SiH$_3$CH$_3$* → SiH$_2$CH$_3$* + H* on the Si-terminated Mo$_3$Si(110) surface by optB88-vdW//rev-vdW-DF2 (remark: not checked against measurements) => ΔE$_{rxn}$ (species adsorbed separately) 0.14 eV
bare Ru(0001), reaction HfCp(NMe2)3 → C11H22HfN3* + H* (by C-H scission; HfCp(NMe2)3 = (cyclopentadienyl)tris(dimethylamido)hafnium) at a full inhibitor layer of pyridine (bound by pyridine → pyridine*; 2.5 per nm²), 1.57 nm² cell, gas at 10 Pa by transition-state theory on r²SCAN+rVV10 (remark: not checked against measurements; a product has no bond to the surface, and might desorb; an unconfirmed saddle; with estimated vibrations) => log k$_b$ (base 10, backward reaction, s⁻¹) at 250 °C 11.1
bare Cu(111) versus amorphous HfO2 with 6.7 OH per nm², initial uptake of (cyclopentadienyl)tris(dimethylamido)hafnium after the inhibitor 1,3-dimethylimidazol-2-ylidene (100 Pa; a layer with a one-molecule gap in each cell wherever it stays), precursor at 10 Pa by transition-state theory on r²SCAN+rVV10 (no better than guessing on published processes) (remark: this method missed its lab check on sticking probabilities; first steps on ideal surfaces, not a film's selectivity; one patch of a glass that a learned potential made; this approach missed its lab check on selectivity; uptake on Cu(111) is rough) => log10 of the uptake selectivity for Cu(111) over HfO$_2$ (ratio of rates) at 150 °C -13.7, log10 of the uptake selectivity for Cu(111) over HfO$_2$ (ratio of rates) at 250 °C -12.3, log10 of the uptake selectivity for Cu(111) over HfO$_2$ (ratio of rates) at 350 °C -11.3
an N dangling bond (backed by three Ga) near the interface of Al2O3 on GaN(0001), 1.1 Å into the GaN from interface 2, the N face, (000-1), of GaN against Al2O3, total charge +1, reaction: among the atoms of N-H + H on an anion, a step that breaks N-H and O-H and forms N-H, Al-O and O-H by r²SCAN (remark: one path at one site in one model; the reactants have a lower arrangement; not checked against measurements) => energy of the initial structure minus the summed energies of a lone neutral dangling bond, a gas-phase H$_2$ molecule and a hole at the GaN VB maximum -3.18 eV
gas-phase dissociative electron attachment e⁻ + GeCl2(OEt) → GeCl(OEt)⁻ + Cl by ωB97M-V//ωB97X-D3(BJ) (remark: not checked against measurements) => 0 K thermochemical threshold energy 1.02 eV
Si in place of one Rh atom in the top plane of the Rh(110) surface by rev-vdW-DF2 (remark: this method missed its lab check on pure metals) => ΔE$_{sub}$ (Si from Si(s), Rh to Rh(s)) -2.24 eV, energy change on moving the impurity to this site from an equivalent site 5.2 Å below the surface -0.92 eV
diffusion of the Co self-interstitial along the Σ5 (310)[001] symmetric tilt grain boundary in fluorite CoSi2 by PBEsol (remark: not checked against measurements) => defect segregation energy with respect to bulk CoSi$_2$ (negative = bound) -0.13 eV
β-Si3N4(0001) with 6.0 NH2 and 6.0 NH per nm², Ga atom (in CH5GaN; bonded to N and C, and to 2 N of the surface) of the adsorbed product of the step N-GaMe2* + NH3 → N-GaMe(NH2)* + CH4 (earlier: GaMe3 binds at N-H and loses Me as CH4), coverage 0.67 per nm² by r²SCAN on r²SCAN+rVV10 geometries (remark: the product may have lower forms) => ground-state QTAIM charge of Ga 1.56 e, Bader charge on Ga in the core-hole state, including the charge of the hole 1.88 e, change in adsorbate Bader electron population from the ground state to the core-hole state (overestimates electron transfer) 0.37